Crystal & Symmetry & Case & Method & Remark & CBM effective mass [mₑ] \\
\hline
CaMgMo2N6 & P1 & - & SCAN & - & 0.81 \\
tetragonal Rb$_{2}$KNbO$_{4}$ & I$\bar{4}$2m, tetragonal & - & HSE & - & 0.60 \\
orthorhombic SnPSe & Pnna, orthorhombic & -3% biaxial strain in the (001) plane & r2SCAN+rVV10 & - & 0.70 \\
monoclinic CuFeBr$_{2}$I$_{2}$ & C2, monoclinic & - & GGA-PBEsol & - & 3.26 \\
monoclinic Li$_{4}$Nb$_{4}$SO$_{7}$ & Cm, monoclinic & - & r²SCAN & - & 2.21 \\
monoclinic Na$_{2}$BiSbO$_{4}$ & C2, monoclinic & - & HSE & - & 0.38 \\
orthorhombic MgLu$_{2}$O$_{4}$ & Cmce, orthorhombic & - & r²SCAN & - & 0.38 \\
monoclinic ordered Rb$_{0.4}$Na$_{0.6}$Br & C2/m, monoclinic & +1% uniaxial strain along [001] & r²SCAN & doubtful: differences from other cells or methods may come from unequal k-meshes, smearings or other settings & 0.37 \\
monoclinic SrPbNb$_{4}$O$_{12}$ & P2/m, monoclinic & - & GGA-PBEsol & - & 0.79 \\
monoclinic C$_{12}$H$_{32}$N$_{2}$S$_{9}$ & C2, monoclinic & - & HSE03 & doubtful & 5.06 \\
trigonal Mg$_{6}$S$_{2}$SeTe$_{3}$ & P3m1, trigonal & - & PBEsol+D3 & - & 0.22 \\
tetragonal BaHfPb$_{2}$O$_{6}$ & P4mm, tetragonal & - & optPBE-vdW & - & 0.20 \\
monoclinic ScSbSe$_{3}$ & P2$_{1}$/m, monoclinic & +1.6% biaxial strain in the (001) plane & rVV10 & - & 0.62 \\
orthorhombic C$_{4}$H$_{6}$O$_{2}$ & Fdd2, orthorhombic & at 4 GPa & r2SCAN+D3(BJ) & - & 1.60 \\
monoclinic ordered Cd$_{0.5}$Hg$_{0.5}$Se$_{0.75}$S$_{0.25}$ & Pm, monoclinic & - & r²SCAN & doubtful: the gap is so narrow that the bands may be inverted & 0.03 \\
monoclinic Rb$_{2}$YBiS$_{4}$ & P2/m, monoclinic & - & GGA-PBEsol & - & 0.39 \\
cubic tin(IV) sulfide & Fd$\bar{3}$m, cubic & +2.4% shear strain between [001] and [110] & HLE16 & - & 0.57 \\
tetragonal Cs$_{2}$BaF$_{4}$ & I4/mmm, tetragonal & - & vdW-DF & - & 0.50 \\
rhombohedral ordered In$_{0.4}$Al$_{0.6}$As$_{0.2}$P$_{0.8}$ & R3m, rhombohedral & - & GGA-PBEsol & - & 0.35 \\
monoclinic SnTeS$_{4}$ & P2/m, monoclinic & +4.5% shear strain between [100] and [010] & r2SCAN+D3(BJ) & - & 0.43 \\
monoclinic ordered Cs$_{2}$Cd$_{0.5}$Zn$_{0.5}$Ge & C2/m, monoclinic & +1.5% biaxial strain in the (001) plane & r²SCAN & - & 0.52 \\
1T-hafnium disulphide & - & +1% uniaxial strain along [0001] & DFT-LDA & - & 0.56 \\
cubic NaMoGa$_{2}$F$_{6}$ & Fm$\bar{3}$m, cubic & - & mBJ & - & 0.64 \\
monoclinic LaBi$_{4}$ScO$_{9}$ & Cm, monoclinic & - & BEEF-vdW & - & 0.46 \\
CaAl2S4 & I422 & +1.6% uniaxial strain along [100] & HSE & - & 0.46 \\
monoclinic In$_{4}$Sb$_{2}$Se$_{9}$ & Cm, monoclinic & - & r2SCAN+D3(BJ) & doubtful: the gap is so narrow that the bands may be inverted & 0.18 \\
Zn2Sc3AlO8 & R-3m & on the lattice of Zn2Ga3AlO8 & revTPSS & - & 0.45 \\
wurtzite beryllia & P6$_{3}$mc, hexagonal & -1.2% uniaxial strain along [1-100] & r2SCAN+rVV10 & - & 0.59 \\
chlorothiazide (C$_{7}$H$_{6}$ClN$_{3}$O$_{4}$S$_{2}$) & P1, triclinic & +1.5% biaxial strain in the (001) plane & rVV10 & doubtful: two programs disagree under rVV10 & 4.40 \\
MgPb3TeS2Se & P1 & at 0.5 GPa & r²SCAN & - & 0.28 \\
rhombohedral CsCrSe$_{2}$ & R$\bar{3}$m, rhombohedral & - & r²SCAN & - & 0.43 \\
Au2ZnSiS3Se & Cm & - & r²SCAN & - & 0.42 \\